DFT results

Formula & Space group & System & Theory & Remark & Result & measured \\
\hline
CoNi$_{3}$B$_{2}$ & #42 & (110) face, 7.3 Å thin film & PET-OMat-S (machine-learned potential) & - & surface energy 2.4 J/m2 & - \\
Co$_{2}$Ni$_{3}$ & #71 & - & GGA-PBEsol & - & magnetic moment 1.0 μB/atom & - \\
rhombohedral Sb$_{2}$Se$_{3}$ & - & - & PBE+D3(BJ) & doubtful: the k-points may have missed a band edge, or a crossing of bands & calculated gap between filled and empty levels 0.073 eV & - \\
HfTiN & #31 & (100) face, 4.7 Å thin film & GGA-PBE & - & work function 3.5 eV & - \\
CuPt-ordered InGaSb2 & R3m & neutral Sb vacancy (next to 3 Ga and 1 In), 28-atom cell & GGA-PBE & - & mean outward shift of the defect site's first shell of neighbours 0.141 Å; largest shift of a host atom 1.007 Å & - \\
rock-salt HfN & #225 & (001) face, 6.8 Å thin film & GGA-PBE & - & work function 2.1 eV & HfN (Fm-3m): work function = 3.7 eV \\
Al$_{2}$PAs & #160 & (11$\bar{2}$0) face, 7.9 Å thin film & rSCAN & - & calculated smallest direct gap 1.862 eV & - \\
NbW3S8 & Pmm2 & neutral W vacancy (site 2 of 3), 24-atom cell & revPBE & - & density of states within about 0.4 eV of the Fermi level 0.233 states/eV per atom & - \\
TaTi$_{3}$Si$_{4}$ & #47 & Sc incorporated on the Ti sublattice (site 2 of 3), on 1 of 12 sublattice sites & GGA-PBEsol & - & density of states within about 0.4 eV of the Fermi level 0.599 states/eV per atom & - \\
L10 NiPd & #123 & (110) face, 9.6 Å thin film & GGA-PBE & - & magnetic moment 0.6 μB/atom & - \\
ZnWO$_{4}$ & #216 & vanadium incorporated on the W sublattice, dopant: V, 25% & r2SCAN meta-GGA & - & net spin moment of the cell 1 μB; largest spin moment on one atom 0.227 μB & - \\
HfZrSi$_{2}$ & - & (100)-cut slab, around 11 Å in thickness, indices relative to the ordered structure's axes, outermost Zr exchanged for Ti & GGA-PBE & - & density of states within about 0.2 eV of the Fermi level 0.577 states/eV per atom & - \\
wolframite-type ScTaO4 & P2/c & - & GGA-PBEsol & - & mean distance from Sc to its 8 nearest neighbours 2.381 Å & - \\
hcp Cu & #194 & (0001) face, 10.5 Å thin film & PET-OMat-S (machine-learned potential) & - & surface energy 1.4 J/m2 & Cu (Fm-3m): mean surface energy = 1.65 J/m² (solid-vapor) \\
Ga$_{2}$CO & #156 & P incorporated on the C sublattice, on 1 of 9 sublattice sites & GGA-PBE & - & density of states within about 0.4 eV of the Fermi level 0.101 states/eV per atom & - \\
TiPt3SSe7 & Pm & Br substituting for Se (site 6 of 7), 7.14% Br & PBE+D3(BJ) & doubtful & density of states within about 0.4 eV of the Fermi level 0.315 states/eV per atom & - \\